DFT results

| compound | symmetry | system | theory | result |
|---|---|---|---|---|
| W$_{3}$NiB$_{3}$ | #63 | r2SCAN-optimized geometry with lattice parameters a < b < c | hybrid DFT (HSE06) | specific Sharvin conductance, (001) plane 0.466 ×10¹⁵ S/m²; specific Sharvin conductance, (100) plane 0.459 ×10¹⁵ S/m²; specific Sharvin conductance, (010) plane 0.527 ×10¹⁵ S/m²; specific Sharvin conductance, (110) plane 0.472 ×10¹⁵ S/m²; specific Sharvin conductance, (101) plane 0.461 ×10¹⁵ S/m²; specific Sharvin conductance, (011) plane 0.532 ×10¹⁵ S/m² |
| SiH(CH3)3 adsorbed on Ir(111) | - | - | rev-vdW-DF2 | intra-adsorbate C–Si bond length 1.88 Å; intra-adsorbate Si–H bond length 1.50 Å |